1. regular Si–Si pair bond in the near-interface region of SiO2 on Si(001), 0.2 Å into the amorphous SiO2 from interface 2, total charge 0, reaction: Si-Si + H2O → Si-OH + H-Si: r²SCAN (remark: one path at one site in one model; the bonds that change differ from those named; an end point may not be fully relaxed; not checked against measurements) E_IS relative to neutral site + H2O(g) -0.18 eV, energy of the transition state with respect to the neutral site plus free H2O 2.07 eV, FS energy referenced to the separated reactants, neutral site and gas-phase H2O 0.19 eV
2. O vacancy near the nitrided SiO2/4H-SiC interface (polar faces), 0.4 Å into the amorphous SiO2 from interface 1, the Si face, (0001), of 4H-SiC against nitrided SiO2, total charge 0, reaction: Si-Si + H2O → Si-OH + H-Si: HISS (remark: one path at one site in one model; may include a change elsewhere in the stack; not checked against measurements) E_IS relative to neutral site + H2O(g) -0.10 eV, energy of the transition state with respect to the neutral site plus free H2O 0.97 eV, FS energy referenced to the separated reactants, neutral site and gas-phase H2O -1.12 eV
3. a regular In-O bond near the interface of amorphous Al2O3 on amorphous InGaZn4O7, 2.0 Å into the amorphous InGaZn4O7 from interface 2, total charge 0, reaction: In-O + H2O → In-OH + H-O: r²SCAN+rVV10 (remark: one path at one site in one model; not checked against measurements) E_IS relative to neutral site + H2O(g) -0.13 eV, FS energy referenced to the separated reactants, neutral site and gas-phase H2O 0.06 eV
4. a regular Al-O bond near the interface of amorphous Al2O3 on amorphous In3GaZn2O8, 2.8 Å into the amorphous Al2O3 from interface 2, total charge 0, reaction: Al-O + H2O → Al-OH + H-O: RPBE (remark: one path at one site in one model; the bonds that change differ from those named; may include a change elsewhere in the stack; not checked against measurements) E_IS relative to neutral site + H2O(g) 0.85 eV, energy of the transition state with respect to the neutral site plus free H2O 1.53 eV, FS energy referenced to the separated reactants, neutral site and gas-phase H2O 1.35 eV
5. ordinary Si–O bond in the vicinity of the interface of amorphous SiO2 on amorphous InGaZnO4, 0.1 Å into the amorphous InGaZnO4 from interface 2, total charge 0, reaction: Si-O + H2O → Si-OH + H-O: RPBE (remark: one path at one site in one model; not checked against measurements) E_IS relative to neutral site + H2O(g) 1.23 eV, energy of the transition state with respect to the neutral site plus free H2O 2.53 eV
6. near-interface V_O, SiO2 on Si-strained Si0.75Ge0.25(001), 5.7 Å into the amorphous SiO2 from interface 1, total charge 0, reaction: Si-Si + H2O → Si-OH + H-Si: HSE (remark: one path at one site in one model; not checked against measurements) E_IS relative to neutral site + H2O(g) -0.17 eV, energy of the transition state with respect to the neutral site plus free H2O 1.17 eV, FS energy referenced to the separated reactants, neutral site and gas-phase H2O -1.94 eV
7. ordinary Zn–O bond in the vicinity of the interface of amorphous HfO2 on amorphous InGa3Zn2O8, 0.3 Å into the amorphous HfO2 from interface 1, total charge 0, reaction: Zn-O + H2O → Zn-OH + H-O: r²SCAN+rVV10 (remark: one path at one site in one model; not checked against measurements) E_IS relative to neutral site + H2O(g) -0.51 eV, energy of the transition state with respect to the neutral site plus free H2O 0.58 eV, FS energy referenced to the separated reactants, neutral site and gas-phase H2O -0.18 eV
8. O vacancy in the near-interface region of crystalline monoclinic HfO2(001) on amorphous SiO2, 2.2 Å into the amorphous SiO2 from interface 1, total charge 0, reaction: Si-Si + H2O → Si-OH + H-Si: r²SCAN+rVV10 (remark: one path at one site in one model; an end point may not be fully relaxed; may include a change elsewhere in the stack; not checked against measurements) E_IS relative to neutral site + H2O(g) -0.46 eV, FS energy referenced to the separated reactants, neutral site and gas-phase H2O -1.52 eV